formula & case & functional & remark & QCC C_Q for In-115 [MHz] & asymmetry parameter η of the electric field gradient tensor \\
\hline
underdense amorphous InGaZnO$_{4}$ of density 5.24 g/cm³ & In atom (bonded to 5 O and 1 H; to 5 O without the defect; 1.94 Å from the defect) at an O vacancy holding one H (charge +1; as H on metal; the missing O was bonded to 1 In, 1 Ga and 1 Zn; nearest metals Zn at 1.8 Å, In at 2.0 Å, Ga at 2.8 Å, Zn at 3.0 Å and Zn at 3.3 Å) & r2SCAN & such values missed their lab check, which had only other elements; a learned potential made the glass; the structure isn't a minimum in HSE06 & -185 & 0.47 \\